According to DFT-HSE06, a neutral Be vacancy (site 2 of 2) in C14 Be2W (P63/mmc) (36-atom cell) has a density of states within about 0.4 eV of the Fermi level of 0.204 states/eV per atom.